Computed values

Compound  Space group  System  Theory  Longest K–X distance (X = first-shell neighbor) [angstrom]  Perpendicular strain ε_⊥ along the (100) normal [%]
orthorhombic ordered KNa0.5Li0.5S0.5Se0.5  Pmm2, No. 25  +1% biaxial strain in the (100) plane  r²SCAN  3.502  -0.631